{"compound": "monoclinic TiZrSnS6", "space_group": "Cm", "method": "rVV10", "remark": "doubtful: the cell and its end members may not have kept one structure", "energy of mixing ΔE_mix (reference states: TiSn2S6 and TiZr2S6, both in space group C2/m) [meV/atom]": 9.463}